DFT results

Formula  Space group  System  Theory  Remark  Result
Sn2PtSrSi  No. 107  -  r2SCAN+rVV10  -  volume 23.1 A^3/atom
CaSe2  No. 15  -  hybrid DFT (HSE06)  -  volume 26.0 A^3/atom
BiScS  No. 129  -  vdW-DF3-opt2  -  ΔH_f -1.02 eV per atom
Cu2NiSc3  No. 123  -  MS0  doubtful: it includes the strain energy of another functional's geometry  ΔH_f -0.38 eV per atom
ZnHgMg2Te4  No. 25  -0.8% biaxial strain parallel to (100)  MACE-MPA-0 (machine-learned potential)  -  total energy per atom referenced to zero strain 0.895 meV per atom; mean in-plane normal stress in the tension-positive convention -0.526 GPa
RbK3Cl4F4  No. 38  -  DFT (r2SCAN)  -  ΔH_f -2.01 eV per atom
AlHf4PC2  No. 187  -  DFT (PBEsol)  without LO-TO splitting  highest optical phonon frequency at Γ 573 1/cm
MgCd2HgS4  I-42m  -  PET-OMat-S (machine-learned potential)  -  shear modulus (VRH average) 17.76 GPa; VRH-averaged elastic modulus E 47.89 GPa; elastic stiffness c11 65.91 GPa; elastic stiffness c12 46.01 GPa; elastic stiffness c13 45.98 GPa; elastic stiffness c33 66.80 GPa
WSi  P213  on the lattice of CrSi  DFT (r2SCAN)  -  frequency of the lowest Γ-point optical mode (negative values denote imaginary frequencies) 141.6 1/cm
K2Ca2BiAs  P4mm  -  DFT (PBEsol)  -  incompressibility 20 GPa
Be8SeO7  No. 156  -  AM05  -  directionally averaged hole effective mass (harmonic mean) 0.763 m_e
rhombohedral BaTiO3  R3m  +0.75% uniaxial strain along [11-20]  BEEF-vdW  -  total energy per atom referenced to zero strain 0.131 meV per atom; tension-positive uniaxial stress 0.340 GPa